| Crystal | Symmetry | Theory | DOS at the Fermi level [per eV per atom] |
|---|---|---|---|
| Ca3AuN | Pm-3m | DFT (r2SCAN) | 0.49 |
| Cl6 Co2 Li1 | #15 | r²SCAN+U+rVV10 | 0.40 |
| Cr1 Nb5 Ta2 | #55 | DFT (r2SCAN) | 0.96 |
| Cd3 K2 P4 Sn1 | #8 | r²SCAN+rVV10 | 0.031 |
| ordered CaCu₂As₁.₅P₀.₅ | #115 | DFT (r2SCAN) | 0.32 |
| Si1 V2 | #62 | DFT (r2SCAN) | 0.25 |
| Ba2Au4SnSb3 | P-4m2 | r²SCAN+rVV10 | 0.28 |
| L21 ScCu₂Al | - | DFT (r2SCAN) | 0.37 |
| HfZrGeC | P-6m2 | DFT (r2SCAN) | 0.35 |
| Hf1 In9 La2 | #123 | DFT (r2SCAN) | 0.40 |
| La3Mg2In | P4/mmm | DFT (r2SCAN) | 1.16 |
| Al8 Ca1 Mg3 | #156 | DFT (r2SCAN) | 0.38 |